{"compound": "ordered Hf0.5Zr0.5O2", "space_group": "#7", "system": "complex formed by a strontium dopant on a hafnium site and a scandium dopant on a hafnium site (Sr_Hf–Sc_Hf), polar orthorhombic phase, Hf and Zr in alternate (001) planes, charge 0, spin 1/2, about C1 symmetry, nucleus: Zr with 7 O at 2.02 to 2.32 Å, 2.12 Å from the atom with the most spin", "method": "PBEsol on HSE06 geometries", "remark": "a lower, rearranged state exists", "quadrupole interaction constant eQV_zz/h for zirconium-91 [MHz]": -21.7, "Voronoi spin population of the atom [electrons]": -0.008}